{"compound": "Li4Ra3As4", "space_group": "Immm", "method": "r²SCAN+rVV10 shifted to the HSE06 gap", "refractive index at 589 nm for light polarized along a": 3.29, "refractive index along the b axis at 589 nm": 3.28, "refractive index at 589 nm for light polarized along c": 3.22}
{"compound": "Li2ReO3", "space_group": "R-3c, #167", "method": "r²SCAN shifted to the HSE06 gap", "RI at 589 nm (polarization ⊥ c)": 2.71, "refractive index at 589 nm for light polarized along c": 3.05}
{"compound": "TlIrF6", "space_group": "R-3, #148", "method": "r²SCAN shifted to the HSE06 gap", "RI at 589 nm (polarization ⊥ c)": 1.32, "refractive index at 589 nm for light polarized along c": 1.30}
{"compound": "FrKSe5", "space_group": "Cm, #8", "method": "r²SCAN+rVV10 shifted to the HSE06 gap", "principal index of refraction at λ = 589 nm with vibration direction 22° from c": 2.72, "refractive index along the b axis at 589 nm": 3.26, "589 nm refractive index along an indicatrix axis inclined at 52° to a": 3.48}
{"compound": "YTaO4 (yttrium orthotantalate)", "space_group": "Cmc21, #36", "method": "r²SCAN shifted to the HSE06 gap", "refractive index at 589 nm for light polarized along a": 2.09, "refractive index along the b axis at 589 nm": 2.09, "refractive index at 589 nm for light polarized along c": 2.06}
{"compound": "C12H10N10Zn", "space_group": "P-1, #2", "method": "r²SCAN+rVV10 shifted to the HSE06 gap", "589 nm refractive index along an indicatrix axis inclined at 23° to a": 1.60, "principal index of refraction at λ = 589 nm with vibration direction 32° from c": 1.95, "n (λ = 589 nm, E at 19° to b)": 2.03}
{"compound": "InIBr", "space_group": "C2, #5", "method": "r²SCAN+rVV10 shifted to the HSE06 gap", "refractive index at 589 nm for light polarized along a": 2.13, "refractive index along the b axis at 589 nm": 2.26, "refractive index at 589 nm normal to the ab plane": 2.38}
{"compound": "TlPu(SO4)2", "space_group": "C2/m", "method": "r²SCAN shifted to the HSE06 gap", "refractive index at 589 nm for light polarized along a": 1.65, "refractive index along the b axis at 589 nm": 1.67, "refractive index at 589 nm normal to the ab plane": 1.69}
{"compound": "Sr(ClO2)2 (strontium chlorite)", "space_group": "Ccce, #68", "method": "r²SCAN+rVV10 shifted to the HSE06 gap", "refractive index at 589 nm for light polarized along a": 1.81, "refractive index along the b axis at 589 nm": 1.70, "refractive index at 589 nm for light polarized along c": 1.80}
{"compound": "LiCr2TaO6", "space_group": "R3, #146", "method": "r²SCAN+U shifted to the HSE06 gap", "RI at 589 nm (polarization ⊥ c)": 2.19, "refractive index at 589 nm for light polarized along c": 2.15}
{"compound": "Mn2AlO4", "space_group": "Pnma", "method": "r²SCAN+U shifted to the HSE06 gap", "refractive index at 589 nm for light polarized along a": 2.46, "refractive index along the b axis at 589 nm": 2.36, "refractive index at 589 nm for light polarized along c": 2.70}
{"compound": "BaZnPuO5", "space_group": "C2/c, #15", "method": "r²SCAN shifted to the HSE06 gap", "n (λ = 589 nm, E at 13° to b)": 2.19, "589 nm refractive index along an indicatrix axis inclined at 29° to a": 2.24, "refractive index at 589 nm for light polarized along c": 2.44}